[HSE06] Al2AsBi (I-42d, #122), keeping the Ga2AsBi lattice: theoretical band gap = 1.4 eV
[HSE06] RbCdYF6 (P312), on the lattice of RbCdBiF6: theoretical band gap = 7.1 eV
[PBEsol] Cu3AsSe4 (I-42m), +0.8% uniaxial strain along [001]: theoretical band gap = 0.0 eV; vs experiment: unstrained Cu3AsSe4 (I-42m): band gap 0.88 eV (298 K)
[HSE06] Zn3PbTeS3 (Pm, #6): theoretical band gap = 2.1 eV
[r2SCAN0] HgAgCsSe2 (I-4m2, #119): theoretical band gap = 1.9 eV
[WC] Tl3La3S3Te2Se (Cm, #8): theoretical band gap = 1.6 eV
[HSE06] CuCaTeF (P4/nmm, #129): theoretical band gap = 2.7 eV
[HISS] ScZrN2 (P4/mmm), -0.5% uniaxial strain along [110]: theoretical band gap = 0.0 eV
[DD-r2SCANH] Ag2CaGeS4 (I222, #23): theoretical band gap = 1.6 eV
[HSE06] B2NP (P3m1, #156), (10-10) in-plane biaxial strain of +3%: theoretical band gap = 1.0 eV
[PBEsol] orthorhombic Bi2SiO5 (Cmc21, #36), -1% strain applied along the [100] axis: theoretical band gap = 2.6 eV
[PBEsol] AgBa2O2Cl (R-3m, #166): theoretical band gap = 2.7 eV
[PBEsol+DMFT] Mn3Ge (I4/mmm, #139), (100) in-plane biaxial strain of -0.5% (remark: not the ground state): theoretical band gap = 0.0 eV; vs experiment: unstrained Mn3Ge (phase not stated): band gap 0 eV (a metal, no gap)
[mTASK] BSF (R3m, #160), keeping the BSeF lattice: theoretical band gap = 5.1 eV
[r2SCANh] In3AlN2PAs (P1, #1): theoretical band gap = 1.0 eV
[LDA] wurtzite SiGe (P63mc), +3.6% shear strain between [11-20] and [0001]: theoretical band gap = 0.2 eV; vs experiment: Si0.5Ge0.5 (alloy, amorphous): optical gap 1.45 eV (film, hydrogenated a-Si,Ge:H, about 50 at.% Ge, glow discharge, Tauc plot)
[HSE06] Sn2CdI6 (C2/m, #12), +1% strain applied along the [100] axis: theoretical band gap = 2.2 eV
[LDA] half-Heusler SnPdZr, (111) in-plane biaxial strain of -1% (remark: doubtful: the run may have ended in a false, metastable or unconverged electronic or spin state): theoretical band gap = 0.0 eV
[HSE06] BeCd2MgTe4 (Pm, #6): theoretical band gap = 2.2 eV
[HISS+SOC] Hf3PtS3Se5 (P3m1): theoretical band gap = 0.8 eV
[DSH] KSbSe2 (C2/c, #15), keeping the KSbS2 lattice: theoretical band gap = 1.8 eV
[RS-DDH] SiCl3 (R-3), at 6 GPa: theoretical band gap = 7.1 eV
[DD-r2SCANH] Lu2O3 (Pbcn): theoretical band gap = 6.9 eV; vs experiment: Lu2O3 (Ia-3): band gap 5.5 eV
[BEEF-vdW] Y2ScInN4 (P4/mmm), -1% biaxial strain in the (001) plane: theoretical band gap = 0.0 eV
[HSE06] Ag4ScMg3 (P4/mmm, #123): theoretical band gap = 0.0 eV
[HSEsol] InAl2N3 (Imm2): theoretical band gap = 2.9 eV
[B3PW91] CS2 (Cmce, #64), under 3 GPa: theoretical band gap = 3.7 eV
[PBEsol] YbNi4Cd (F-43m), -3% biaxial strain in the (111) plane: theoretical band gap = 0.0 eV
[PBEsol+DMFT] FeLiF4 (Cmmm, #65), +1.6% strain applied along the [100] axis: theoretical band gap = 5.0 eV
[DD-r2SCANH+SOC] Sn3SrO4 (P-62c, #190): theoretical band gap = 2.9 eV
[HISS] InAg6Al (P-6m2): theoretical band gap = 0.0 eV
[r2SCAN] Sn5GeSiC (Pm, #6): theoretical band gap = 0.0 eV